First-principles data

palladium indium antimonide Pd6InSb [P-6m2], N_i (q = 0) center, supercell size: 24 atoms / r²SCAN / maximum host-atom displacement Δr_max: 0.329 Å
titanium iridium germanide Ti6IrGe2 [P-62m], Ge_Ti (q = 0) center (14-fold site), supercell size: 27 atoms / r²SCAN / maximum host-atom displacement Δr_max: 0.111 Å
strontium phosphide SrP4 [P2_1/c], P_i (q = 0) center, supercell size: 30 atoms / r²SCAN / maximum host-atom displacement Δr_max: 1.314 Å
Ca2Au8Sn intermetallic [P-1], Ca_i (q = 0) center, supercell size: 33 atoms / GGA-PBEsol / maximum host-atom displacement Δr_max: 1.559 Å